Ba2Se3 (Cmc21) | MS1 | computed energy band gap: 1.79 eV
alpha-Bi2SeO5 (Aem2), +1.5% biaxial strain in the (001) plane | HSE06+D3(BJ) | computed energy band gap: 4.15 eV
ruthenium tetroxide (RuO₄) (I-42m), at 1.5 GPa | MN12-SX | computed E_g^dir: 4.069 eV
CoAgTe4 (P2/m) | DFT-r2SCAN | computed energy band gap: 0.00 eV
Al₂Ga₂As₃P (R3m) | PET-OMAD-S (machine-learned potential) | volume: 22.2 Å^3/atom
HgBaAsH (P4/nmm), -1.5% biaxial strain in the (001) plane, other dimensions held | DFT-HSE06 (remark: doubtful: it relaxed to a cell whose proportions differ from the given one's by over 8%) | strain energy: 3.619 meV atom⁻¹ | avg. in-plane stress (+ = tension): -1.778 GPa
BaAuNaTeSe (P2), -2.4% uniaxial strain along [010] | M05-2X | computed E_g^dir: 5.460 eV
Pd₃NbMg₂ (P4/mmm) | DFT-r2SCAN | c-axis resistivity–mean free path product: 12.99 10⁻¹⁶ Ω m²
TiHfGe (Ima2) | PET-OMat-S (machine-learned potential) | ΔE_f: -0.58 eV atom⁻¹
TiCsO₆Cl (P312), +2.4% biaxial strain in the (0001) plane | DFT-r2SCAN | lattice parameter along the a axis: 5.015 Å | lattice constant c: 6.609 Å | density ρ: 3.601 g/cc | mean distance to the closest neighbouring atom: 1.872 Å | shortest Cl–neighbor distance in the first coordination shell: 1.689 Å | longest Cl–neighbour distance in the first coordination sphere: 1.689 Å
GeHfO₃ (R3m) | DFT-PBEsol | lowest q = 0 optical phonon frequency ν_opt (minus sign if imaginary): 160.9 cm^-1 | mean electronic dielectric constant ε_∞: 4.926 | directionally averaged lattice thermal conductivity κ_L at 300 K: 8.288 W/(m·K) | lattice thermal conductivity perpendicular to the c axis at 300 K: 9.314 W/(m·K) | lattice thermal conductivity κ_L along c at 300 K: 6.238 W/(m·K) | orientation-averaged phonon thermal conductivity at 300 K for isotopically pure material: 8.366 W/(m·K)
Cd₂SeTe (P3m1) | DFT-r2SCAN | computed E_g^dir: 0.654 eV